[RPBE on r2SCAN+rVV10 geometries] single Al atom on free-standing graphene with a V4 pore formed by removing a C atom together with its three nearest neighbours, 6 rim atoms each capped by one H (remark: not checked against measurements): energy barrier for passing through the monolayer from the landing site = 1.28 eV
[rev-vdW-DF2//r2SCAN+rVV10] clean InN(0001)-(2×2) with In adatoms, reaction H2O(g) → OH* + H* (dissociative adsorption; OH goes to the In rest atom and H to the In adatom) at an adatom and the nearest rest atom (bare In and bare In), 1.30 nm² surface cell (remark: not checked against measurements; its electronic state is in doubt): precursor-state adsorption energy before reaction (negative = bound) = -0.83 eV, E_rxn (product vs. separated reactants) = -1.52 eV
[PBEsol on r2SCAN geometries] Ru in #194, In on Ru's site at the I2 stacking fault on (0001) (remark: not checked against measurements; the reference site may not be converged): ΔE_seg (site adjacent to the fault plane, nearest position, negative = segregation favored) = -0.790 eV
[ωB97M-V//ωB97X-D3(BJ)] gaseous SnHMe, name: hydrido(methyl)tin: ΔE for cation relaxation from the neutral equilibrium structure to a rearranged structure = -1.20 eV, negative-ion energy change on relaxing from the neutral's geometry = -0.04 eV